Computed values

PdSi [Pnma], freestanding [100]-oriented nanowire, 0.73 nm in diameter,, wire stoichiometry Pd8Si8, 16 atoms in the 1D unit cell, temperature 300 K, axial current flow
functional: PBEsol + non-self-consistent spin-orbit coupling on rescaled r2SCAN geometries
remark: not checked against measurements; partly reconstructed from the ideal cut
ballistic conductance: 3.59 G₀
ballistic conductance per cross-sectional area: 0.664 ×10¹⁵ S/m²
ratio to the bulk's ballistic conductance per area: 1.11
ratio to the bulk's conductivity (at the same constant relaxation time): 0.515

non-crystalline Ga2O3, O atom (bonded to 4 Ga; 3.14 Å from the defect) at interstitial H (charge +1; as a hydroxyl; nearest metals Ga at 2.3 Å, Ga at 2.6 Å, Ga at 2.7 Å, Ga at 2.7 Å and Ga at 2.9 Å)
functional: HSE06 on r2SCAN geometries
remark: such values missed their lab check; a learned potential made the glass
quadrupole coupling C_Q of ¹⁷O: 1.64 MHz

the reaction Ru(cymene)(tmm)* → Ru(CH2C(CH)CH2)(cymene)* + H* on Ru(0001) precovered with 7.5 CO per nm², 1.59 nm² cell, cymene: p-cymene, tmm: trimethylenemethane
functional: harmonic transition-state theory on RPBE//rev-vdW-DF2
remark: a lower path may have been missed; any barrier to entering the layer is left out; may be too fast, as any rise to the separated fragments isn't counted
log10 of the reaction probability per collision from the gas (300 °C, if the layer doesn't block it): -22.9

interstitial F at the coincidence interface of B20 CoSi(001) with Ru(0001), most stable site, one solute atom per 0.96 nm², matched at 5:15 surface cells, rotated by 11.6°, Ru strained by 2.5% and -1.4%
functional: r2SCAN meta-GGA
remark: an idealized interface, with no sites tried inside the Ru; r2SCAN probably overstates its magnetism; may not be fully relaxed; the host has moments that may be an artifact; the interface was relaxed in a higher electronic state
shortest F-Si distance from the solute: 1.68 Å
shortest F-Co distance from the solute: 2.00 Å
Bader charge of the F solute: -0.92 e
Hirshfeld magnetic moment of the F solute: 0.01 μB
Voronoi volume of the F solute: 10.5 Å³

wurtzite GaN, Fe(Ga)-Ca(Ga), charge +1, spin 5/2, about Cs symmetry, nucleus: Ga with 4 N at 1.91 to 1.96 Å, 3.23 Å from the atom with the most spin, mean of 2 alike
functional: HSE06 hybrid DFT
remark: the ground state is unsure
quadrupole coupling eQVzz/h of ⁶⁹Ga: -16.1 MHz
field-gradient asymmetry η: 0.69
net spin on the atom (in its Voronoi cell): 0.017 electrons
net s spin on the atom (in its PAW sphere): 0.004 electrons
net p spin on the atom (in its PAW sphere): 0.014 electrons
net d spin on the atom (in its PAW sphere): 0.001 electrons

MoBr4* → MoBr3* + Br* on Mo(110) precovered with 14.3 Al/nm², A = 1.12 nm²
functional: RPBE//rev-vdW-DF2
remark: the clean surface's value is doubtful
energy of the transition state less that on the clean surface, both relative to the gas: 2.16 eV

interstitial O near the interface of SiO2 on Si0.75Ge0.25(001) strained to Si, 1.9 Å into the amorphous SiO2 from interface 1, bonded to 1 Ge + 2 Si at charge +1, bonded to 2 Si at charge -2
functional: TASK
remark: one site in one model; not converged with the cell's size; the same calculation in HSE06 missed its lab check
effective correlation energy U (charge -1): -0.83 eV

the reaction SiH3N(CH3)2* → N(CH3)2* + SiH3* on Si-terminated NiSi2(111) precovered with 3.5 N(CH3)2 per nm², 1.15 nm² cell
functional: harmonic transition-state theory on optB88-vdW//rev-vdW-DF2
remark: the same calculation in rev-vdW-DF2 missed its lab check on clean surfaces' barriers; the layer rearranges into a higher form than its reference, and a lower one may exist; may be too fast, as any rise to the separated fragments isn't counted
log10 of the forward rate constant in s⁻¹ (200 °C): -7.0
log10 of the forward rate constant in s⁻¹ (300 °C): -4.2
log10 of the forward rate constant in s⁻¹ (400 °C): -2.1
log10 of the reaction probability per collision from the gas (300 °C, if the layer doesn't block it): -15.0

amorphous gallium zinc oxide with an atomic Ga:Zn ratio of 5:1, O atom (neighbours Ga at 1.81 Å (which has 4 O), Ga at 1.89 Å (5 O), Ga at 2.03 Å (5 O); 2.26 Å from the defect) at an O vacancy (charge +2; the missing O was bonded to 3 Ga; nearest metals Ga at 2.2 Å, Ga at 2.5 Å, Ga at 2.6 Å, Ga at 3.1 Å and Zn at 3.1 Å)
functional: HSE06 on r2SCAN geometries
remark: such values missed their lab check; a learned potential made the glass
quadrupole coupling C_Q of ¹⁷O: 4.90 MHz
field-gradient asymmetry η: 0.60

zinc-blende CdTe, H(i)-Va(Cd), charge +1, Cs symmetry, local vibrational mode: the highest of 3 found about its light atoms, mainly a stretch of Te-H
functional: RPBE at r2SCAN's lattice
harmonic wavenumber (64-site cell, one k-point): 1995 cm-1

ordered Hf0.5Zr0.5O2 [Pc], Ti(Hf)-Sr(Hf), alloy with ordered site occupancies, energetically preferred defect structure taken separately for each charge
functional: DD-r2SCAN
remark: the pair may not be bound; not checked against measurements
relaxation volume (charge -4, Fermi level at the valence band top): 20.9 Å³
relaxation volume (charge -4, Fermi level at the conduction band bottom): 12.2 Å³

gaseous Ni(OH)(dmap), name: (1-dimethylamino-2-propoxo)(hydroxo)nickel
functional: ωB97M-V//ωB97X-D3(BJ)
remark: the singlet is spin-contaminated, so the true gap may differ much
electronic energy of the singlet relative to the triplet: 0.56 eV